Task: estimate the HSE06 on r2SCAN+rVV10 geometries result for polar o-ZrO₂ with 3.12% of the cations replaced by Ca and 1.56% of the O sites left vacant as compensation (film orientation (001), biaxial strain +3%, one Zr₃₁CaO₆₃ SQS, switching path: uniform, polar ↔ spacer layer swap) (remark: not checked against measurements; the path passes a structure below both polar states; may be too low, as this method's own top may lie elsewhere).
Answer: ΔEsw (switching barrier) 0.2 meV per formula unit

Task: estimate the GGA-PBEsol result for polar orthorhombic (Pca21) ZrO2 with Si on 6.25% of the cation sites ((001) film at -3% biaxial strain, one quasi-random Zr30Si2O64 cell, uniform polarization reversal with the polar and spacer layers swapping roles) (remark: not checked against measurements).
Answer: ΔEsw (switching barrier) 40.2 meV per formula unit, relative energy of the reversed state (initial state = 0, dopants not redistributed) 0.0 meV per formula unit and half the switched polarization along c 57.2 μC/cm²

Q: What does HSE06 on r2SCAN+rVV10 geometries give for polar o-HfO₂ with 6.25% of the cations replaced by Y, placed by filling adjacent cation planes normal to its b axis in turn, and 1.56% of the O sites vacant for compensation (stress-free Hf₃₀Y₂O₆₃ supercell, uniform polarization switching with interchange of the polar and nonpolar layers) (remark: not checked against measurements; may be too low, as this method's own top may lie elsewhere; another path to the same state is lower)?
A: The ΔEsw (switching barrier) is 56.7 meV per formula unit.

Q: What does GGA-PBEsol give for nitrogen-doped polar orthorhombic HfO₂ (space group Pca2_1), N on 3.12% of anion sites, compensating V_O on 1.56% of O sites (uniform P → −P switching, O through the cation planes via Pbcm, unstressed Hf₃₂O₆₁N₂ cell) (remark: not checked against measurements)?
A: The ΔEsw (switching barrier) is 177.2 meV per formula unit, the relative energy of the reversed state (initial state = 0, dopants not redistributed) is 19.9 meV per formula unit and the half the switched polarization along c is 67.2 μC/cm².

Q: What does HSE06 on r2SCAN+rVV10 geometries give for ZrO₂ (Pca2₁) doped with Ce at 6.25% of the cation sublattice ((111) thin film, in-plane biaxial strain +3%, one Zr₃₀Ce₂O₆₄ quasirandom supercell, homogeneous ferroelectric switching with the path passing through the tetragonal polymorph) (remark: not checked against measurements; probably an upper bound; the tetragonal structure is distorted)?
A: The ΔEsw (switching barrier) is 4.6 meV per formula unit.

Task: estimate the r²SCAN result for polar orthorhombic (Pca21) Hf0.5Zr0.5O2 with Ga on 6.25% of the cation sites and F on 3.12% of the anion sites (stress-free, one quasi-random Hf15Zr15Ga2O62F2 cell, uniform polarization reversal with the polar and spacer layers swapping roles) (remark: not checked against measurements; another path to the same state is lower).
Answer: ΔEsw (switching barrier) 63.6 meV per formula unit

Q: What does r²SCAN give for Ta-substituted orthorhombic Pca2_1 ZrO₂ (Ta on 12.5% of cation sites) compensated by vacancies on 3.12% of cation sites (cell relaxed to zero stress, single Zr₂₇Ta₄O₆₄ SQS, all units switched together through Pbcm, oxygen penetrating the cation planes) (remark: not checked against measurements)?
A: The ΔEsw (switching barrier) is 135.8 meV per formula unit, the relative energy of the reversed state (initial state = 0, dopants not redistributed) is 3.4 meV per formula unit and the half the switched polarization along c is 68.3 μC/cm².

Q: What does HSE06 on r2SCAN+rVV10 geometries give for nitrogen-doped polar orthorhombic HfO₂ (space group Pca2_1), N on 6.25% of anion sites, compensating V_O on 3.12% of O sites (unstressed, Hf₃₂O₅₈N₄ simulation cell, uniform polarization switching through a tetragonal intermediate structure) (remark: not checked against measurements; the tetragonal structure is distorted)?
A: The ΔEsw (switching barrier) is 31.2 meV per formula unit.

Q: What does r²SCAN give for polar orthorhombic (Pca21) HfO2 with Ce on 6.25% of the cation sites ((111) film at -3% biaxial strain, one quasi-random Hf30Ce2O64 cell, uniform polarization reversal through the tetragonal structure) (remark: not checked against measurements)?
A: The ΔEsw (switching barrier) is 40.5 meV per formula unit, the relative energy of the reversed state (initial state = 0, dopants not redistributed) is 12.1 meV per formula unit and the half the switched polarization along c is 54.8 μC/cm².

Task: estimate the r2SCAN+rVV10 result for polar orthorhombic (Pca2_1) ZrO₂, La on 6.25% of cation sites, compensating O vacancies on 1.56% of O sites, uncompensated O vacancies on 1.56% of O sites (zero stress, single Zr₃₀La₂O₆₂ SQS, homogeneous polarization switching via the tetragonal phase) (remark: not checked against measurements; an electronic state is unsure).
Answer: ΔEsw (switching barrier) 50.1 meV per formula unit, relative energy of the reversed state (initial state = 0, dopants not redistributed) 47.0 meV per formula unit and half the switched polarization along c 41.1 μC/cm²

Task: estimate the r²SCAN result for wurtzite-phase AlN ((0001)-oriented film at -3% epitaxial strain, biaxial, uniform switching through the hexagonal layered (h-BN-type) phase) (remark: not checked against measurements).
Answer: ΔEsw (switching barrier) 707.1 meV per formula unit

Task: estimate the r2SCAN+rVV10 result for wurtzite AlN doped with 8.33% B on the cation sites (biaxially strained (+3%) (0001) film, single Al₄₄B₄N₄₈ SQS, coherent polarization reversal through the layered hexagonal phase) (remark: not checked against measurements).
Answer: ΔEsw (switching barrier) 233.6 meV per formula unit and relative energy of the reversed state (initial state = 0, dopants not redistributed) 0.0 meV per formula unit

Q: What does HSE06 on r2SCAN+rVV10 geometries give for ZrO₂ in the polar orthorhombic Pca2_1 structure doped with Ge at 6.25% of cation sites and containing uncompensated O vacancies at 1.56% of O sites (stress-free cell, one SQS of composition Zr₃₀Ge₂O₆₃, uniform +P to -P reversal, polar ↔ spacer layers) (remark: not checked against measurements)?
A: The ΔEsw (switching barrier) is 32.2 meV per formula unit.

Q: What does r2SCAN+rVV10 give for wurtzite GaN doped with 50% Sc on the cation sites ((0001) film, +1% biaxial strain, one Ga₂₄Sc₂₄N₄₈ SQS, lowest-barrier unconstrained switching path found, 48 f.u.) (remark: not checked against measurements)?
A: The ΔEsw (switching barrier) is 53.2 meV per formula unit.

Task: estimate the HSE06 on r2SCAN+rVV10 geometries result for polar o-ZrO₂ with 6.25% of the cations replaced by Lu and 1.56% of the O sites left vacant as compensation (zero stress, single Zr₃₀Lu₂O₆₃ SQS, homogeneous polarization switching via the tetragonal phase) (remark: not checked against measurements).
Answer: ΔEsw (switching barrier) 30.3 meV per formula unit

Q: What does GGA-PBEsol give for polar orthorhombic (Pca21) HfO2 with Er on 12.5% of the cation sites and compensating vacancies on 3.12% of the O sites (stress-free, one quasi-random Hf28Er4O62 cell, uniform polarization reversal through the tetragonal structure) (remark: not checked against measurements)?
A: The ΔEsw (switching barrier) is 36.9 meV per formula unit, the relative energy of the reversed state (initial state = 0, dopants not redistributed) is 32.1 meV per formula unit and the half the switched polarization along c is 38.5 μC/cm².

Q: What does GGA-PBEsol give for polar orthorhombic (Pca21) ZrO2 with Zn on 6.25% of the cation sites and compensating vacancies on 3.12% of the O sites (stress-free, one quasi-random Zr30Zn2O62 cell, lowest unconstrained path found for polarization reversal in 32 formula units) (remark: not checked against measurements)?
A: The ΔEsw (switching barrier) is 8.1 meV per formula unit.

Task: estimate the r²SCAN result for polar orthorhombic (Pca21) Hf0.5Zr0.5O2 with Ta on 3.12% of the cation sites and N on 1.56% of the anion sites (stress-free, one quasi-random Zr16Hf15TaO63N cell, uniform polarization reversal with the polar and spacer layers swapping roles) (remark: not checked against measurements; another path to the same state is lower).
Answer: ΔEsw (switching barrier) 66.6 meV per formula unit

Task: estimate the HSE06 on r2SCAN+rVV10 geometries result for polar o-HfO₂ with 9.38% of the cations replaced by Ni and 4.69% of the O sites left vacant as compensation (zero stress, single Hf₂₉Ni₃O₆₁ SQS, homogeneous polarization switching via the tetragonal phase) (remark: not checked against measurements; probably an upper bound; an electronic state is unsure).
Answer: ΔEsw (switching barrier) 36.9 meV per formula unit

Q: What does r2SCAN+rVV10 give for Pca2_1 HfO₂:(Al,Si) with 6.25% Al and 3.12% Si on the cation sublattice and 1.56% charge-compensating V_O on the O sublattice (stress-free cell, one SQS of composition Hf₂₉Al₂SiO₆₃, uniform +P to -P reversal, polar ↔ spacer layers) (remark: not checked against measurements; the saddle didn't fully converge; the band's highest image may be no saddle)?
A: The ΔEsw (switching barrier) is 50.5 meV per formula unit.

Q: What does GGA-PBEsol give for Zn-Ti co-doped wurtzite AlN with 16.7% Zn and 16.7% Ti on the cation sites (fully relaxed, one Al₃₂Zn₈Ti₈N₄₈ SQS, uniform switching through the layered hexagonal (P6_3/mmc) structure) (remark: not checked against measurements)?
A: The ΔEsw (switching barrier) is 124.2 meV per formula unit, the relative energy of the reversed state (initial state = 0, dopants not redistributed) is -2.3 meV per formula unit and the half the switched polarization along c is 128.0 μC/cm².

Q: What does LDA give for Pca2_1 ZrO₂:(La,Ga) with 3.12% La and 3.12% Ga on the cation sublattice and 1.56% charge-compensating V_O on the O sublattice (cell relaxed to zero stress, single Zr₃₀LaGaO₆₃ SQS, all units switched together through Pbcm, oxygen penetrating the cation planes) (remark: not checked against measurements)?
A: The ΔEsw (switching barrier) is 120.7 meV per formula unit, the relative energy of the reversed state (initial state = 0, dopants not redistributed) is -0.9 meV per formula unit and the half the switched polarization along c is 66.2 μC/cm².

Q: What does LDA give for Hf₀.₅Zr₀.₅O₂ (Pca2₁) doped with Ce at 6.25% of the cation sublattice (biaxially strained (-3%) (111) film, single Hf₁₅Zr₁₅Ce₂O₆₄ SQS, coherent polarization reversal, O-crossing path through Pbcm (cation planes traversed)) (remark: not checked against measurements)?
A: The ΔEsw (switching barrier) is 113.8 meV per formula unit, the relative energy of the reversed state (initial state = 0, dopants not redistributed) is 9.5 meV per formula unit and the half the switched polarization along c is 66.3 μC/cm².

Task: estimate the GGA-PBEsol result for wurtzite GaN doped with 33.3% Y on the cation sites ((0001) film, +1% biaxial strain, one Ga₃₂Y₁₆N₄₈ SQS, lowest-barrier unconstrained switching path found, 48 f.u.) (remark: not checked against measurements).
Answer: ΔEsw (switching barrier) 48.9 meV per formula unit